The reaction [C4H9S]* + Ru(EtCp)2 → EtCp* + [C4H9S]Ru(EtCp) (Ru(EtCp)2 = bis(ethylcyclopentadienyl)ruthenium) at a full inhibitor layer of butanethiol (bound by BuSH + OH* → C4H9S* + H2O; 3.1 per nm²) on amorphous Ta2O5 with 4.7 OH per nm² (1.27 nm² cell) was studied in ωB97M-V//r²SCAN+rVV10 (remark: not checked against measurements; from a constrained structure, not a true saddle; one patch of a glass that a learned potential made; the slab has a lower form), where its apparent barrier (transition state vs. separated reactants) equals 2.19 eV and its activation barrier relative to the adsorbed state equals 3.19 eV. Within rev-vdW-DF2//r²SCAN+rVV10, the reaction Cl* + PH3 → PH2* + HCl on Si(100)-(2×1), with one Cl on each dimer atom (1.18 nm² cell) (remark: r2SCAN+rVV10 missed its lab check on barriers) is found to have an activation barrier relative to the adsorbed state of 0.92 eV and an apparent barrier (transition state vs. separated reactants) of 0.78 eV. the gas-phase dissociative electron attachment e⁻ + MoCp(CO)(NO) → MoCp(CO)⁻ + NO was studied in PBE0-D3(BJ)//ωB97X-D3(BJ) (remark: not checked against measurements; a ground state's spin is unsure), where its 0 K thermochemical threshold energy equals 2.55 eV. Within optB88-vdW//r²SCAN+rVV10, the reaction O-H* + HfCp(NMe2)3 → O-Hf(NMe2)3* + CpH (HfCp(NMe2)3 = (cyclopentadienyl)tris(dimethylamido)hafnium) on amorphous Si2N2O with 1.7 NH2, 3.4 OH and 3.4 NH per nm² (1.18 nm² cell) (remark: r2SCAN+rVV10 missed its lab check on barriers; its edge-sharing tetrahedra may be unusually reactive; one patch of a glass that a learned potential made; the slab has a lower form) is found to have an activation barrier relative to the adsorbed state of 0.86 eV and an apparent barrier (transition state vs. separated reactants) of -0.29 eV. The reaction CH3O3S* + H2 → MeSO3H + H* at a full inhibitor layer of methanesulfonic acid (bound by MeSO3H + OH* → CH3SO3* + H2O; 3.4 per nm²) on amorphous SiO2 surface with an OH density of 4.1 nm⁻² (1.45 nm² supercell, gas pressure 10 Pa) was studied in transition-state theory on HSE06-D3(BJ)//r²SCAN+rVV10 (remark: r2SCAN+rVV10 missed its lab check on layers' densities and losses; one patch of a glass that a learned potential made; the loss may only thin the layer; the slab has a lower form), where its log10 of the net turnover frequency in s⁻¹ at 150 °C, neglecting competing reactions equals -18.3, its log10 of the net turnover frequency in s⁻¹ at 250 °C, neglecting competing reactions equals -14.4, its log10 of the net turnover frequency in s⁻¹ at 350 °C, neglecting competing reactions equals -11.7 and its log10 of the net turnover frequency in s⁻¹ at 450 °C, neglecting competing reactions equals -9.8. Within HSE06 on r²SCAN+rVV10 geometries, t-phase HfO2 (P42/nmc) with 3.12% Mg (cation-site basis) and 1.56% compensating O vacancies (O-site basis) (film constrained in plane to the (001) net of the polar phase, biaxially strained by 0%, own lowest-energy orientation, alloy modeled by one Hf31MgO63 SQS) (remark: not checked against measurements; the tetragonal cell is distorted, and is tetragonal only on average) is found to have a highest occupied state relative to that of the polar Pca2_1 film (anion alignment) of 0.02 eV and a ΔE_CBM vs polar Pca21 film (anion alignment) of 0.44 eV. the gas-phase dissociative electron attachment e⁻ + SnMe3(OCH2CF3) → SnMe3⁻ + OCH2CF3 was studied in B2GP-PLYP-D3(BJ)//ωB97X-D3(BJ) (remark: not checked against measurements), where its 0 K thermochemical threshold energy equals 2.24 eV. Within optB88-vdW//rev-vdW-DF2, C2H2 adsorbed on Rh(111) with an N precoverage of 4.0 nm⁻² (periodic surface cell of 1.01 square nanometres) (remark: the same calculation in rev-vdW-DF2 missed its lab check on clean surfaces) is found to have an adsorption energy E_ads (negative = bound) of -2.45 eV and a change in E_ads with respect to the pristine surface (positive = less strongly bound) of 0.26 eV. A Ga atom (bonded to 5 O; 3.77 Å from the defect) at interstitial H (charge -1; as H on metal; nearest metals In at 1.9 Å, In at 2.0 Å, In at 2.2 Å, Zn at 2.9 Å and Ga at 3.2 Å) in amorphous indium gallium zinc oxide with an atomic ratio of In:Ga:Zn = 2:2:1 was studied in r2SCAN (remark: such values missed their lab check; a learned potential made the glass; usually not the lowest form at this charge), where its ⁷¹Ga quadrupolar coupling constant C_Q equals 13.6 MHz and its asymmetry ηQ of the quadrupole coupling tensor equals 0.31. An isolated [110] nanowire with a diameter of 1.34 nm, made of NiSi2 (Fm-3m) (wire stoichiometry Ni14Si27, 41 atoms in the 1D unit cell) was studied in r2SCAN, where its fraction of bulk bonds broken in the ideal cut (bond cutoff 2.8 Å) equals 17 % and its fraction of atoms with CN < CN_bulk in the ideal bulk-truncated structure equals 59 %. The reaction Mo(CO)5* + H2 → Mo(CO)4(H2)* + CO on β-Si3N4(0001) with 6.0 OH and 6.0 NH per nm², carrying the product of Mo(CO)6 → Mo(CO)5* + CO (1.50 nm² periodic slab model) was studied in r²SCAN+rVV10 (remark: not checked against measurements; the slab has a lower form), where its energy change of reaction from isolated reactants to adsorbed products equals 0.77 eV, its reaction energy including product desorption, relative to the separated reactants equals 0.99 eV and its desorption energy of the gaseous by-product equals 0.22 eV. CNH2 on the Co/Si-terminated (100) surface of CoSi was studied in optB88-vdW//rev-vdW-DF2 (remark: the same calculation in rev-vdW-DF2 missed its lab check), where its energy of formation from CH4(g), NH3(g) and H2(g) equals 1.59 eV. Within r²SCAN+rVV10, a surface Hf atom (bonded to 4 F and 4 O; 2.2 Å below the adsorbate-free surface's top heavy atom; one of 2 alike) beside reacted HfI4 (split into HfI3 (on F) and I (on Hf)) on fluorinated monoclinic HfO2(-111) surface (18.3 F/nm²) (surface concentration Γ = 0.76 nm⁻²) (remark: the surface is metastable, as it has a lower form; other products may be lower) is found to have a smallest bond length d(Hf–F) of 1.90 Å, a Hf-F bond length (max) of 2.24 Å, a smallest bond length d(Hf–O) of 2.11 Å and a Hf-O bond length (max) of 2.30 Å. cation-deficient wurtzite Al0.75Sc0.25N with 4.17% of cation sites vacant to compensate Zr on 12.5% of cation sites (fully relaxed, single Al28Sc12Zr6N48 SQS) was studied in LDA, where its longitudinal acoustic velocity along c (open circuit) equals 8.04 km/s. Within r²SCAN ΔSCF on HSE06 geometries, a Si atom (bonded to 1 H at 1.67 Å and 4 Si at 2.35 to 2.54 Å; bonded to the added H; 8.8 Å into the Si from the interface) at interstitial H (charge -1; 7.9 Å into the Si from the interface) in a stack of Si4O5N2/Si(001) interface (remark: atoms' shifts narrowly missed their lab check; one small model of the interface; the frozen core made Si's shifts 12% too large in test molecules) is found to have a ΔEB(Si 2p) referenced to the mean EB inside the Si without the defect of -0.42 eV. Within HSE06 ΔSCF, a Si atom (bonded to 4 O at 1.59 to 1.65 Å; 3.5 Å from the defect's centre; 2.2 Å into the amorphous SiO2 from the interface) at an O vacancy (charge 0; 1.2 Å into the amorphous Al2O3 from the interface) in a stack of amorphous Al2O3/amorphous SiO2 heterostructure (remark: atoms' shifts narrowly missed their lab check; one small model of the interface; the frozen core made Si's shifts 12% too large in test molecules) is found to have a core-level shift (CLS) of Si 2p from its mean binding energy inside the pristine (defect-free) amorphous SiO2 of -0.55 eV. tetragonal (P42/nmc) Hf0.5Zr0.5O2 with Lu on 12.5% of the cation sites and compensating vacancies on 3.12% of the O sites (stress-free, one quasi-random Hf14Zr14Lu4O62 cell) was studied in PBEsol (remark: the same calculation in r2SCAN+rVV10 missed its lab check; the tetragonal cell is distorted, and is tetragonal only on average), where its mean static relative permittivity at constant strain equals 33.1, its smallest principal static relative permittivity, strain-clamped equals 26.9, its intermediate principal static dielectric constant at constant strain equals 34.2 and its largest principal static relative permittivity ε^S equals 38.2. Within HSE06 on r²SCAN geometries, an O atom (bonded to 2 In and 2 Zn; 3.58 Å from the defect) at an O vacancy holding one H (charge +1; as H on metal; the missing O was bonded to 2 In and 2 Zn; nearest metals Zn at 1.9 Å, In at 2.0 Å, In at 2.2 Å, Zn at 2.4 Å and Zn at 3.0 Å) in amorphous indium gallium zinc oxide with an atomic ratio of In:Ga:Zn = 5:1:6 (remark: such values missed their lab check; a learned potential made the glass) is found to have a ¹⁷O quadrupolar coupling constant C_Q of 2.36 MHz. Within HSE06 on r²SCAN geometries, an O atom (bonded to 1 In and 2 Ga at 1.83 to 2.11 Å) in melt-quenched amorphous InGaZnO4 (quench rate 3 K/ps) (quenched sample no. 8, free of defects) (remark: such values missed their lab check; a learned potential made the glass; the sign means little, as η is near 1) is found to have a ¹⁷O quadrupolar coupling constant C_Q of -4.11 MHz. Within CCSD(T)//ωB97X-D3(BJ), Br⁻ formation from gaseous SiClBr2I by electron-induced ion-pair dissociation, leaving SiClBrI⁺ (remark: not checked against measurements) is found to have a 0 K thermochemical threshold energy of 7.96 eV. The Cu_C defect in diamond (C) (total spin moment of 3 μB in the 0 charge state and 2 μB in the -1 charge state) was studied in HISS (remark: such values missed their lab check), where its Eem for electron capture at q = 0 (vertical, if radiative) equals 2.80 eV, its E_opt (vertical), electron photoionization to the conduction band from charge -1 equals 3.17 eV, its photon energy of vertical emission on hole capture at charge -1, if radiative equals 2.85 eV and its vertical optical ionization energy, hole to the valence band, initial charge state 0 equals 3.22 eV. the gas-phase reaction MoO2(iPr-amd)2 → MoO(iPr-amd)2 + O (iPr-amd: N,N'-diisopropylacetamidinato) was studied in a collision-limit estimate on ωB97M-V//PBE0-D3(BJ) (remark: not checked against measurements; the functionals disagree widely), where its upper bound on log10(k∞/s⁻¹) at 200 °C equals -37.3, its upper bound on log10(k∞/s⁻¹) at 300 °C equals -27.7 and its upper bound on log10(k∞/s⁻¹) at 400 °C equals -20.9. Within r²SCAN+rVV10, a surface Si atom (bonded to 3 Co and 2 Si, and to Cl of the adsorbate; level with the adsorbate-free surface's top heavy atom; one of 2 alike) beside reacted SiCl4 (split into Cl2Si (on Co) and 2 × Cl (on Co and Si)) on clean Si-Co-Si trilayer-terminated CoSi2(111) (surface concentration Γ = 0.91 nm⁻²) (remark: other products may be lower) is found to have a smallest bond length d(Si–Co) of 2.18 Å, a Si-Co bond length (max) of 2.29 Å, a d_min(Si–Si) of 2.57 Å, a max. Si-Si bond distance of 2.61 Å and a Si(surface)-Cl(adsorbate) bond distance of 2.24 Å. a bilayer of MoSSe (S-Mo-Se from the bottom) on WSe2 sliding from AbA BcB to AbA CaC stacking (stacking written from the bottom layer up, anion sites capitalized, lattice mismatch fully accommodated by strain) was studied in optB86b-vdW (remark: not checked against measurements), where its lattice constant a equals 3.260 Å, its change in the electrostatic potential discontinuity, top-side minus bottom-side vacuum equals 126.0 mV and its reversible 2D polarisation P⊥ (half the absolute change in perpendicular dipole moment per unit area) equals 0.558 pC/m.